Computed values

Within RPBE on rescaled rev-vdW-DF2 geometries, Al/Ni-terminated NiAl(110) with C in a subsurface interstitial position (most stable subsurface site at depths of 2.15 to 4.3 Å, 1.4 C per nm²) (remark: the same calculation in rev-vdW-DF2 missed its lab check on pure metals; a whole plane shifted sideways, so it may depend on the slab's size) is found to have a C absorption energy relative to CH<sub>4</sub>(g) − 2 H<sub>2</sub>(g) (negative if exothermic) of 4.10 eV and an energy difference ΔE with respect to C at the surface adsorption site of 1.70 eV.

An In atom (bonded to 5 O and 1 H; to 6 O without the defect; 1.96 Å from the defect) at an O vacancy holding one H (charge +1; as H on metal; the missing O was bonded to 2 In and 1 Zn; nearest metals In at 2.1 Å, In at 2.1 Å, Zn at 2.7 Å, Zn at 3.6 Å and Zn at 3.6 Å) in low-density amorphous structure of InGaZnO<sub>4</sub> at 5.53 grams per cubic centimetre was studied in LAK on r²SCAN geometries (remark: such values missed their lab check, which had only other elements; a learned potential made the glass), where its indium-115 quadrupolar coupling C_Q equals -115 MHz.

Within DLPNO-CCSD(T)/CBS//B3LYP-D4 plus ωB97M-V/SMD solvation with no outer waters, the aqueous equilibrium [Si(C6H4O2)(OH)3]⁻ + C6H6O2 ⇌ [Si(C6H4O2)2(OH)]⁻ + 2 H2O (ligand, in any protonation state: catecholate) (remark: not checked against measurements, and ωB97M-V/SMD's mean absolute error on binding constants is 8.1 log units) is found to have a log K<sub>eq</sub> at 25 °C of 5.4.

gaseous WI5 (name: tungsten pentaiodide) was studied in binary-encounter-Bethe (BEB) theory on Hartree-Fock orbitals with an ωB97M-V threshold (remark: not checked against measurements; its ionization threshold is unsure; Hartree-Fock's electronic state may differ from DFT's), where its Maxwellian-averaged ionization rate coefficient at an electron temperature of 2 eV equals 1.6e-15 m³/s, its Maxwellian-averaged ionization rate coefficient at an electron temperature of 3 eV equals 1.1e-14 m³/s, its Maxwellian-averaged ionization rate coefficient at an electron temperature of 5 eV equals 6.1e-14 m³/s and its Maxwellian-averaged ionization rate coefficient at an electron temperature of 10 eV equals 2.6e-13 m³/s.

A full inhibitor layer of aniline (bound by aniline → C6H6N* + ½ H2) on clean (0001) facet of Co (A = 1.47 nm², θ = 2.0 molecules nm⁻²) was studied in optB88-vdW//r²SCAN+rVV10 (remark: r2SCAN+rVV10 missed its lab check on layers' densities and losses), where its total reaction energy of the layer divided by its number of molecules equals -1.03 eV and its reaction energy for returning the most weakly bound molecule to the layer equals -0.84 eV.

the reaction Ir(CH2CHCH2)3* → Ir(CH2CHCH2)2(CH2CCH2)* + H* on Si-terminated IrSi(011) (axes b < a < c) was studied in harmonic transition-state theory on rev-vdW-DF2 (remark: this method missed its lab check on barriers), where its log10 of the forward rate coefficient in s⁻¹ at 200 °C equals 1.1, its log10 of the forward rate coefficient in s⁻¹ at 300 °C equals 3.3, its log10 of the forward rate coefficient in s⁻¹ at 400 °C equals 4.9, its log10 of the reverse rate constant in s⁻¹ at 300 °C, per site at unit coverages equals -7.3 and its log10 of the reactive uptake coefficient per gas-surface collision at T = 300 °C equals 0.0.

A C atom (in C3H8HfN; bonded to 3 H and N) of the adsorbed product of the step O-H* + (O)2Hf(NEtMe)2* → (O)3Hf(NEtMe)* + HNEtMe (earlier: Hf(NEtMe)4 binds at O-H and loses NEtMe as HNEtMe, then the grafted group loses NEtMe as HNEtMe to another O-H) on hydroxylated (-111) face of monoclinic-phase HfO<sub>2</sub> bearing 2.3 terminal and 2.3 bridging OH groups per square nanometer (θ = 0.76 nm⁻²) was studied in HSE06 ΔSCF on r²SCAN+rVV10 geometries (remark: not checked against measurements; the product may have lower forms), where its C 1s binding energy shift vs. C bound to 3 H and N in gaseous TEMAH equals 0.07 eV.

The reaction Ru(tmm)(CO)3 → Ru(tmm)(CO)2* + CO (Ru(tmm)(CO)3 = tricarbonyl(trimethylenemethane)ruthenium) on methylated a-SiO<sub>2</sub> (SiOCH model) with 2.8 Si-CH<sub>3</sub> and 1.4 OH per nm² (surface cell area 1.45 nm²) was studied in ωB97M-V//r²SCAN+rVV10 (remark: not checked against measurements; one patch of a glass that a learned potential made; the slab may have a lower form), where its energy of the adsorbed products relative to the separated reactants equals 0.49 eV, its ΔE<sub>rxn</sub> (separated reactants → separated products) equals 0.84 eV and its E<sub>des</sub> of the gaseous product equals 0.35 eV.

the aqueous-phase reaction of F⁻/NH<sub>4</sub>⁺ with the low-k OSG model cluster Si(CH<sub>3</sub>)<sub>3</sub>–OSiH<sub>3</sub> that breaks the Si–O bond (reactants plus 3 explicit H2O, preformed etchant complex conc. 1 M, associative mechanism) was studied in B3LYP-D4/C-PCM (remark: this method missed its lab check), where its G(top) − G(bottom) at 25 °C for the two points that set the ωB97M-V barrier equals 94.6 kJ mol⁻¹.

FE Hf<sub>0.5</sub>Zr<sub>0.5</sub>O<sub>2</sub>(001) (Pca2_1) between Si-terminated CoSi<sub>2</sub>(001) plates with no voltage across them (12 cation planes across the film, ordered alloy configuration, misfit taken up by straining the fluorite-type CoSi<sub>2</sub>, abrupt single-domain approximation, P measured from cubic fluorite) was studied in RPBE on r²SCAN+rVV10 geometries (remark: not checked against measurements; the electrode is strained by up to 5.1%), where its out-of-plane E-field in the film (negative if depolarizing) equals -0.1 MV/cm.

Within r²SCAN molecular dynamics, one impact of a neutral 6.8 eV Xe atom on Pt(111) without adsorbates (incident axis tilted 45° from the surface normal, two top-layer Pt atoms 1.71 and 0.47 Å off axis, slab T = 0 K, depth from the top host atom (+ below, − above)) (remark: one trajectory, not a mean) is found to have a projectile depth at 112.7 fs of -2.02 Å, a projectile depth at 134.2 fs of -1.91 Å, a projectile depth at 188.1 fs of -2.31 Å, a projectile depth at 238.8 fs of -3.05 Å, a projectile depth at 289 fs of -3.80 Å and a projectile depth at 339.5 fs of -4.56 Å.

Within r2SCAN, sulfur on Al sites in the IrAl(110) / Ta-terminated WC-type TaN(0001) coincidence interface (areal solute density 1/1.14 nm⁻², commensurate 9:16 surface cells, θ = 5.9°, ε(TaN) = -0.4%, -4.2%) (remark: not checked against measurements; an idealized interface, with no sites tried inside the TaN; the host has moments that may be an artifact; the conductor would break within itself first) is found to have a surface segregation energy from a substitutional site in bulk IrAl to the TaN fracture surface (negative if favorable) of -5.24 eV.

Ru in place of one W atom in the top plane of the W(100) surface was studied in r²SCAN+rVV10 on rescaled rev-vdW-DF2 geometries (remark: the same calculation in rev-vdW-DF2 missed its lab check on pure metals), where its reaction energy ΔE for host + Ru(s) → Ru-substituted host + W(s) equals -0.54 eV and its energy of segregation from the corresponding site 4.6 Å deep to this site (negative if favorable) equals -1.16 eV.

Within HSE06 on r²SCAN+rVV10 geometries, calcium-doped Hf<sub>0.5</sub>Zr<sub>0.5</sub>O<sub>2</sub>, antipolar orthorhombic phase (Pbca), 3.12% of cation sites doped, 1.56% of oxygen sites vacant as compensation (lattice-matched to the polar phase's (111) plane under +1% biaxial strain, own minimum-energy orientation, cation disorder from a single Zr<sub>16</sub>Hf<sub>15</sub>CaO<sub>63</sub> SQS) (remark: not checked against measurements) is found to have an energy relative to the polar orthorhombic Pca2_1 film of -4.3 meV per formula unit.

Within DD-PBE0 on HSE06 geometries, a W<sub>Si</sub> center in 4H-SiC (4H polytype, charge +1, spin 1/2, on the quasi-cubic site of Si, about Cs symmetry, nucleus: Si with 4 C at 1.87 to 1.90 Å, 3.09 Å from the atom with the most spin) is found to have a ∫(ρ↑ − ρ↓) dV over the atom's Voronoi cell of 0.022 electrons.

Within PBEsol, polar orthorhombic (Pca21) ZrO<sub>2</sub> with Y on 12.5% of the cation sites and Nb on 12.5% of the cation sites (zero stress, one Zr<sub>24</sub>Y<sub>4</sub>Nb<sub>4</sub>O<sub>64</sub> special quasirandom structure (SQS)) is found to have a mean static dielectric constant at fixed strain of 28.8, a clamped static relative permittivity along a (long axis) of 24.2, an ε<sub>22</sub>^S (static) of 31.6 and a static dielectric constant along the polar c axis at fixed strain of 30.6.

gaseous Ni(allyl)2 (name: bis(allyl)nickel) was studied in ωB97X-D3(BJ), where its Ni partial atomic charge (Hirshfeld) equals 0.09 e and its Hirshfeld charge on each allyl ligand equals -0.05 e.

the reaction Al(CH3CH(CH2)CH3)2* + RhF6* → Al(CH3CH(CH2)CH3)2F* + RhF5* on Al/Rh-terminated RhAl(110) was studied in rev-vdW-DF2 (remark: this method puts whole depositions too far uphill), where its ΔE<sub>rxn</sub> (species adsorbed separately) equals -3.92 eV.

Within transition-state theory on rev-vdW-DF2//r²SCAN+rVV10 (no better than guessing on published processes), the initial uptake of bis(ethylcyclopentadienyl)ruthenium after the inhibitor butylphosphonic acid (100 Pa; a full layer wherever it stays) on TiN(111), with a full layer of O in the places of the next N, and H on one O in three versus methylated amorphous SiO2 (a model of SiOCH), with 2.8 Si-CH3 and 1.4 OH per nm² (precursor at 10 Pa) (remark: this method missed its lab check on sticking probabilities; first steps on ideal surfaces, not a film's selectivity; one patch of a glass that a learned potential made; the slab may have a lower form; this approach missed its lab check on selectivity; uptake on oxidised TiN is rough) is found to have a log10 of the uptake rate on oxidised TiN over that on SiOCH at 150 °C of 0.3, a log10 of the uptake rate on oxidised TiN over that on SiOCH at 250 °C of 0.1 and a log10 of the uptake rate on oxidised TiN over that on SiOCH at 350 °C of 0.1.

Ga<sub>Zn</sub>–Na<sub>Zn</sub> in zincite (ZnO) (charge 0, atom: Ga with 4 O at 1.83 to 1.88 Å, part of the defect) was studied in r2SCAN, where its ground-state q<sub>Bader</sub>(Ga) equals 1.86 e.

MoO<sub>2</sub>Cl<sub>2</sub> on the clean bixbyite In<sub>2</sub>O<sub>3</sub>(111) surface (molecular adsorbate, areal density 0.56 nm⁻²) was studied in r²SCAN+rVV10 (remark: at best metastable, as a reacted form is lower in r2SCAN+rVV10), where its slab deformation energy equals 0.60 eV, its adsorbate deformation energy equals 1.61 eV, its interaction energy of the deformed adsorbate and surface equals -4.20 eV, its non-local dispersion part of the adsorption energy equals -0.43 eV, its change in zero-point energy upon adsorption equals 0.03 eV and its maximum harmonic frequency of the adsorbate equals 1023 cm^-1.

Within transition-state theory on r²SCAN+rVV10, one CH4 molecule in SiO<sub>2</sub> glass with six Si atoms per OH group (represented by Si<sub>36</sub>O<sub>75</sub>H<sub>6</sub>) (at the migration bottleneck of one glass model, inside a ring with 7 Si and 7 O members, centred 2.1 Å from the nearest atom before gas insertion, tightest contact 2.04 Å from guest H to host O) (remark: not checked against measurements; the glass is a bond-switching model; counted from a lower form of the glass; a lower path may be missing; uncertain by an order of magnitude or more; a real film may be far more permeable) is found to have a log10 of that cell's dilute-gas permeability in mol/(m s Pa) at 25 °C of -46.3, a log10 of that cell's dilute-gas permeability in mol/(m s Pa) at 200 °C of -34.8 and a log10 of that cell's dilute-gas permeability in mol/(m s Pa) at 400 °C of -29.0.

Within r²SCAN-D4//ωB97X-D3(BJ), the gas-phase dissociation ZnEt(OiPr) → ZnEt + OiPr (remark: not checked against measurements) is found to have a bond strength (BDE, 0 K) of 3.59 eV.

Within ωB97M-V//ωB97X-D3(BJ), the gas-phase dissociation Ga(hfac)⁻ → Ga + hfac⁻ (hfac: hexafluoroacetylacetonato) (remark: not checked against measurements) is found to have a dissociation energy at 0 K of 2.36 eV.